Simulation summary

clean TiN(100) surface, Cl atom (in Cl4W; bonded to W, and to Ti of the surface; one of 4 alike) of reacted WCl6 (split into Cl4W (on N and Ti) and 2 × Cl (on Ti)), 0.86 nm⁻² coverage by r²SCAN ΔSCF on r²SCAN+rVV10 geometries (remark: not checked against measurements; other products may be lower) => ΔBE(Cl 2p3/2) vs. Cl bonded to W in WCl$_{6}$(g) (adsorbate-free surface work function Φ added) -3.87 eV, Cl 2p3/2 BE shift, initial-state part (adsorbate-free surface WF added, reference: Cl bonded to W in gas-phase WCl$_{6}$) -2.07 eV, electronic relaxation part of the work-function-corrected chlorine 2p3/2 XPS shift vs. Cl attached to W in WCl$_{6}$ vapour (Φ of the adsorbate-free surface added) -1.80 eV
clean W(110) surface, Cl atom (bonded to 3 W of the surface; one of 2 alike) of the adsorbed product of the step TiCl3* → TiCl2* + Cl* (earlier: TiCl4 dissociates at its bond to Cl), 0.88 nm⁻² coverage by RPBE ΔSCF on r²SCAN+rVV10 geometries (remark: not checked against measurements; the product may have lower forms) => ΔBE(Cl 2p3/2) vs. Cl bonded to Ti in TiCl$_{4}$(g) (adsorbate-free surface work function Φ added) -1.69 eV
hydroxylated monoclinic HfO2(-111), with 2.3 terminal OH and 2.3 bridging OH per nm², Cl atom (bonded to Hf of the surface) of intact adsorbed SiMe2Cl2, coverage 0.76 per nm² by r²SCAN ΔSCF on r²SCAN+rVV10 geometries (remark: not checked against measurements; partly dissociated, with a bond stretched by over 18%; at best metastable, as a reacted form is lower) => core-level Cl 2p3/2 binding-energy shift (relative to Cl bonded to Si in gaseous SiMe2Cl2) -2.65 eV, initial-state part of the Cl 2p3/2 shift (relative to Cl bonded to Si in gaseous SiMe2Cl2) -1.07 eV, final-state (screening) part of the Cl 2p3/2 shift (relative to Cl bonded to Si in gaseous SiMe2Cl2) -1.58 eV
amorphous SiO$_{2}$ surface at a coverage of 4.1 F atoms per nm², Cl atom (bonded to Al; one of 3 alike) of intact adsorbed AlCl3, 0.69 nm⁻² coverage by PBEsol ΔSCF on r²SCAN+rVV10 geometries (remark: not checked against measurements; one small patch, and a learned potential made the glass; the surface is metastable, as it has a lower form) => Cl 2p3/2 core-level shift (CLS) from the line of Cl bound to Al in gas-phase AlCl$_{3}$ -1.69 eV
clean Ta(110) surface, Cl atom (in ClSi; bonded to Si) of reacted SiCl4 (split into ClSi (on Ta) and 3 × Cl (on Ta)), 0.81 nm⁻² coverage by r²SCAN ΔSCF on r²SCAN+rVV10 geometries (remark: not checked against measurements; other products may be lower) => ΔBE(Cl 2p3/2) vs. Cl bonded to Si in SiCl$_{4}$(g) (adsorbate-free surface work function Φ added) -2.95 eV, Cl 2p3/2 BE shift, initial-state part (adsorbate-free surface WF added, reference: Cl bonded to Si in gas-phase SiCl$_{4}$) -0.44 eV, electronic relaxation part of the work-function-corrected chlorine 2p3/2 XPS shift vs. Cl attached to Si in SiCl$_{4}$ vapour (Φ of the adsorbate-free surface added) -2.51 eV
amorphous InGaZnO$_{4}$ bearing 6.9 OH groups per square nanometer, Cl atom (in Cl4Ta; bonded to Ta) of reacted TaCl5 (split into Cl4Ta (on In and O) and Cl (on Ga)), 0.86 nm⁻² coverage by r²SCAN ΔSCF on r²SCAN+rVV10 geometries (remark: not checked against measurements; one small patch, and a learned potential made the glass; the surface is metastable, as it has a lower form; other products may be lower) => Cl 2p3/2 chemical shift referenced to gas-phase TaCl$_{5}$, mean of 5 Cl bonded to Ta -3.00 eV, ΔBE_i(Cl 2p3/2) vs. gas-phase TaCl$_{5}$ (Cl bonded to Ta), mean over 5 such atoms -2.09 eV, screening contribution to the Cl 2p3/2 CLS with respect to Cl bonded to Ta in TaCl$_{5}$(g), averaged over 5 such reference atoms -0.91 eV
fluorinated β-Ga$_{2}$O$_{3}$(010) with 2.9 terminal and 8.7 bridging F per nm², Cl atom (bonded to 2 Ga of the surface) of reacted HfCl4 (split into Cl3Hf (on F and Ga) and Cl (on Ga)), 0.73 nm⁻² coverage by r²SCAN ΔSCF on r²SCAN+rVV10 geometries (remark: not checked against measurements; the surface is metastable, as it has a lower form; other products may be lower) => Cl 2p3/2 core-level shift (CLS) from the line of Cl bound to Hf in gas-phase HfCl$_{4}$ -0.16 eV, ΔBE_initial(Cl 2p3/2) vs. Cl bonded to Hf in HfCl$_{4}$(g) 1.07 eV, final-state relaxation contribution to the Cl 2p3/2 chemical shift from chlorine bonded to hafnium in the free HfCl$_{4}$ molecule -1.23 eV
clean h-La$_{2}$O$_{3}$(0001) surface, Cl atom (in Cl4Si2; bonded to Si, and to La of the surface; one of 2 alike) of reacted Si2Cl6 (split into Cl4Si2 (on La and O) and 2 × Cl (on La)), 0.83 nm⁻² coverage by PBEsol ΔSCF on r²SCAN+rVV10 geometries (remark: not checked against measurements; other products may be lower; a little less sure, as it converged slowly) => Cl 2p3/2 core-level shift (CLS) from the line of Cl bound to Si in gas-phase Si$_{2}$Cl$_{6}$ -2.24 eV
clean MgO(100) surface, Cl atom (in Cl3Si; bonded to Si, and to Mg of the surface; Cl-Si 2.19 Å, Cl-surface Mg 2.67 Å; one of 2 alike) of the adsorbed product of the step Si2Cl6 → SiCl3* + SiCl3* (SiCl3 = trichlorosilyl), 0.71 nm⁻² coverage by HSE06 ΔSCF on r²SCAN+rVV10 geometries (remark: not checked against measurements; the product may have lower forms) => Cl 2p3/2 core-level shift (CLS) from the line of Cl bound to Si in gas-phase Si$_{2}$Cl$_{6}$ -3.29 eV
(0001)-oriented wurtzite-phase ZnO, surface-hydroxylated to 5.6 bridging OH groups/nm², Cl atom (bonded to Al, and to Zn of the surface; Cl-Al 2.38 Å, Cl-surface Zn 2.30 Å) of intact adsorbed AlCl3, 0.92 nm⁻² coverage by PBEsol ΔSCF on r²SCAN+rVV10 geometries (remark: not checked against measurements; the slab has an unscreened polarization field; partly dissociated, with a bond stretched by over 18%; at best metastable, as a reacted form is lower; a bond of the surface opens) => Cl 2p3/2 core-level shift (CLS) from the line of Cl bound to Al in gas-phase AlCl$_{3}$ -4.31 eV
bare bixbyite In2O3(111), Cl atom (bonded to 2 In of the surface) of reacted BCl3 (split into BCl2 (on O) and Cl (on In)), coverage 0.56 per nm² by PBEsol ΔSCF on r²SCAN+rVV10 geometries (remark: not checked against measurements; other products may be lower) => Cl 2p3/2 core-level shift (CLS) from the line of Cl bound to B in gas-phase BCl$_{3}$ -3.35 eV
θ-TaN(0001), with a full layer of NH in the places of the next N, Cl atom (in Cl3H2NTa; bonded to Ta; accepting 2 H bonds from N; one of 3 alike) of the adsorbed product of the step N-TaCl4* + NH2 → N-TaCl3(NH2)* + Cl (earlier: TaCl5 binds at N-H and loses Cl as HCl), 1.12 nm⁻² coverage by r²SCAN ΔSCF on r²SCAN+rVV10 geometries (remark: not checked against measurements; an idealized termination; the slab is probably too thin, so it may be 0.4 eV off; the product may have lower forms) => ΔE$_{B}$(Cl 2p3/2) + Φ(adsorbate-free surface), relative to the average over 5 Cl bonded to Ta in gaseous TaCl$_{5}$ -4.23 eV, initial-state part of the Cl 2p3/2 shift (relative to Cl bonded to Ta in gaseous TaCl5, a mean over 5 such atoms, after adding the adsorbate-free surface's work function) -2.56 eV, final-state (screening) part of the Cl 2p3/2 shift (relative to Cl bonded to Ta in gaseous TaCl5, a mean over 5 such atoms, after adding the adsorbate-free surface's work function) -1.67 eV
bare zinc-blende ZnS(110), Cl atom (bonded to Hf, and to Zn of the surface; one of 2 alike) of intact adsorbed HfCl4, 0.82 nm⁻² coverage by r²SCAN ΔSCF on r²SCAN+rVV10 geometries (remark: not checked against measurements) => Cl 2p3/2 core-level shift (CLS) from the line of Cl bound to Hf in gas-phase HfCl$_{4}$ -1.77 eV, ΔBE_initial(Cl 2p3/2) vs. Cl bonded to Hf in HfCl$_{4}$(g) -0.21 eV, final-state relaxation contribution to the Cl 2p3/2 chemical shift from chlorine bonded to hafnium in the free HfCl$_{4}$ molecule -1.56 eV
bare (0001) β-Si$_{3}$N$_{4}$, Cl atom (bonded to Si; Cl-Si 2.09 Å; one of 2 alike) of intact adsorbed Si2Cl6, 0.67 nm⁻² coverage by PBEsol ΔSCF on r²SCAN+rVV10 geometries (remark: not checked against measurements; the surface is metastable, as it has a lower form; partly dissociated, with a bond stretched by over 18%; at best metastable, as a reacted form is lower) => Cl 2p3/2 core-level shift (CLS) from the line of Cl bound to Si in gas-phase Si$_{2}$Cl$_{6}$ -1.68 eV
NH$_{2}$/H-terminated Si(100)-(2×1) (one of each per dimer, all NH$_{2}$ on the same side of the dimer row), Cl atom (bonded to Si; Cl-Si 2.13 Å) of intact adsorbed SiCl4, 0.85 nm⁻² coverage by PBEsol ΔSCF on r²SCAN+rVV10 geometries (remark: not checked against measurements) => Cl 2p3/2 core-level shift (CLS) from the line of Cl bound to Si in gas-phase SiCl$_{4}$ -3.53 eV
gaseous thionyl chloride (SOCl2), Cl atom (bonded to S; one of 2 alike), one molecule in free space by all-electron r²SCAN ΔSCF on r²SCAN+rVV10 geometries => Cl 2p3/2 core-level shift (CLS) from the line of Cl bound to H in gas-phase HCl -0.96 eV